With DFT (LDA), we obtain for CdTe (cadmium(II) telluride) a lattice parameter a of 6.423 angstrom, a crystallographic density Dx of 6.017 g/cc, an average nearest-neighbor distance of 2.781 angstrom and a min. internuclear distance of 2.781 angstrom. When CdTe (F-43m) is measured, a = 6.48 Å (β, cubic) and the density is 5.85 g/cm³ (cubic).